DFT results

## ZrVIr (space group Imma)
DFT-PBEsol results
density of states within about 0.2 eV of the Fermi level: 0.759 states/eV per atom
shear modulus (Hill average): 83.34 GPa
Young's modulus (Hill average): 222.1 GPa
Drude plasma energy (mean over directions): 3.970 eV
resistivity times mean free path, ρλ (mean over directions): 12.14 10⁻¹⁶ Ω m²
Poisson's ratio (Hill average): 0.333

## Rb4Au4Se3S (space group Imm2)
TASK results
hole mass (harmonic mean over directions): 1.027 m_e

## InSn (space group P4/mmm), +1% uniaxial strain along [100]
DFT (LDA) results
remark: doubtful: the k-mesh, or the interpolation on it, may be too coarse
volume: 25.6 Å³ per atom

## SrMgAu₂Si₂ (space group No. 164)
DFT-PBEsol results
bulk modulus: 80 GPa

## CsLi₂F₃ (space group No. 71), lattice parameters set to RbLi₂F₃ values
DFT-r2SCAN results
calculated band gap: 7.90 eV

## SrPtWO6 (space group P312)
DFT (LDA) results
remark: doubtful: it includes the strain energy of another functional's geometry
formation energy: -2.19 eV per atom

## HfCrSi₂C₄ (space group No. 156)
TPSS results
remark: doubtful: it includes the strain energy of another functional's geometry
formation energy: -0.01 eV per atom

## Bi₂OTe₂ (space group No. 12)
r2SCAN+D3(BJ) results
remark: doubtful
hole mass (harmonic mean over directions): 0.461 m_e